Crystal  Space group  Functional  Computed band gap [eV]
Sc2S2Se  I-4m2  r²SCAN  0.79
ThAsTe  P4/nmm, No. 129  r2SCAN+SOC  0.00